With r2SCAN, we obtain for the O-O pair (O_i–O_i) in low quartz (silica) (charge 0, C1 symmetry, atom: one of the defect's two O, with 1 O as neighbours) an on-site force constant (stiffest axis, with all other atoms held) of 78.0 eV/Å², an on-site force constant (middle axis, with all other atoms held) of 7.15 eV/Å² and an on-site force constant (softest axis, with all other atoms held) of 0.96 eV/Å². Calculations on the N-N pair (N_Si–N_Si) in silicon (Si) (charge 0, D3d symmetry, atom: one of the defect's two N, with 3 Si as neighbours) with r2SCAN yield an on-site force constant (stiffest axis, with all other atoms held) of 19.5 eV/Å², an on-site force constant (middle axis, with all other atoms held) of 19.4 eV/Å² and an on-site force constant (softest axis, with all other atoms held) of 6.19 eV/Å².